DFT results

C54 TiGe2 (131) surface (Fddd)
functional: BEEF-vdW, on RPBE's structures
BEEF-vdW oxygen adsorption energy E_ads: -1.26 eV

B19 PtTi (001) surface (Pmma)
functional: BEEF-vdW, on RPBE's structures
BEEF-vdW oxygen adsorption energy E_ads: -2.02 eV

LaCu (Pnma), (101) surface
functional: BEEF-vdW, on RPBE's structures
remark: relaxed again to a volume 8% larger than its try's
BEEF-vdW oxygen adsorption energy E_ads: -2.97 eV

tetragonal Fe5SiB2 (001) surface (I4/mcm)
functional: BEEF-vdW, on RPBE's structures
BEEF-vdW oxygen adsorption energy E_ads: -0.29 eV

tetragonal PtHf5 (103) surface (P4/mmm), slab: large
functional: BEEF-vdW, on RPBE's structures
BEEF-vdW oxygen adsorption energy E_ads: -3.78 eV

Fe11Si5 (Pm-3m), (110) surface
functional: BEEF-vdW, on RPBE's structures
BEEF-vdW oxygen adsorption energy E_ads: -0.76 eV

tetragonal Sc5Sb4S (001) surface (I4/mmm)
functional: BEEF-vdW, on RPBE's structures
BEEF-vdW oxygen adsorption energy E_ads: -0.34 eV

monoclinic Ti4N3 (31-1) surface (C2/m), slab: large
functional: BEEF-vdW, on RPBE's structures
BEEF-vdW oxygen adsorption energy E_ads: -2.778 eV

B19 RhMo (001) surface
functional: BEEF-vdW, on RPBE's structures
BEEF-vdW oxygen adsorption energy E_ads: -0.96 eV
BEEF-vdW nitrogen adsorption energy E_ads: -0.93 eV
BEEF-vdW adsorption energy of N relative to that of O: 0.03 eV

tetragonal Pd4CaSb2 (211) surface (P42/mnm), slab: large
functional: BEEF-vdW, on RPBE's structures
BEEF-vdW oxygen adsorption energy E_ads: 0.04 eV

HfTa2N4 (Cmcm), (023) surface
functional: BEEF-vdW, on RPBE's structures
BEEF-vdW oxygen adsorption energy E_ads: -2.83 eV

cubic Co4Fe3Ge (110) surface (Im-3m), slab: large
functional: BEEF-vdW, on RPBE's structures
BEEF-vdW oxygen adsorption energy E_ads: -0.68 eV

orthorhombic FeB (111) surface (Cmcm)
functional: BEEF-vdW, on RPBE's structures
BEEF-vdW oxygen adsorption energy E_ads: -0.55 eV

hexagonal TaScN2 (10-10) surface (P63/mmc)
functional: BEEF-vdW, on RPBE's structures
BEEF-vdW oxygen adsorption energy E_ads: -2.65 eV

YAg2In (Fm-3m), (110) surface
functional: BEEF-vdW, on RPBE's structures
BEEF-vdW oxygen adsorption energy E_ads: -1.02 eV